Calculated properties

| Formula | Space group | Case | Theory | Remark | Result |
|---|---|---|---|---|---|
| cubic GaSb (gallium antimonide) | F-43m | gallium recoil atom, bonded to 4 Sb, 144-atom cell at 0 K, kicked about 3° off [111], 3° from pointing at a bonded neighbour, on a line that passes 0.1 Å from the Sb atom 2.6 Å ahead | r2SCAN molecular dynamics | the pseudopotentials are a few % off in the closest collision | greatest kinetic energy of any other atom (after a recoil of 13.1 eV) 9.4 eV; greatest kinetic energy of any other atom (after a recoil of 14.3 eV) 10.4 eV |
| Si2N2O (disilicon dinitride oxide) | - | oxygen recoil atom, sinoite structure, axes c < b < a, bonded to 2 Si, 200-atom cell at 0 K, kicked along [-0.18 0.26 1], 61° from pointing at a bonded neighbour, on a line that passes 1.3 Å from the N atom 2.5 Å ahead | r2SCAN molecular dynamics | - | greatest kinetic energy of any other atom (after a recoil of 11.9 eV) 1.3 eV; greatest kinetic energy of any other atom (after a recoil of 14.3 eV) 1.8 eV; greatest kinetic energy of any other atom (after a recoil of 17.2 eV) 1.5 eV; greatest kinetic energy of any other atom (after a recoil of 18.8 eV) 1.5 eV; greatest kinetic energy of any other atom (after a recoil of 20.6 eV) 2.2 eV |
| MoS2 (molybdenum disulfide) | - | sulfur recoil atom, 2H polytype, bonded to 3 Mo, 150-atom cell at 0 K, at r2SCAN+rVV10's lattice, kicked about 3° off [10-10], 65° from pointing at a bonded neighbour, on a line that passes 1.4 Å from the Mo atom 3.7 Å ahead | r2SCAN molecular dynamics | - | greatest kinetic energy of any other atom (after a recoil of 6.91 eV) 1.2 eV; greatest kinetic energy of any other atom (after a recoil of 9.95 eV) 1.1 eV; greatest kinetic energy of any other atom (after a recoil of 11.9 eV) 2.1 eV; greatest kinetic energy of any other atom (after a recoil of 14.3 eV) 1.4 eV; greatest kinetic energy of any other atom (after a recoil of 15.7 eV) 1.6 eV; greatest kinetic energy of any other atom (after a recoil of 17.2 eV) 2.1 eV |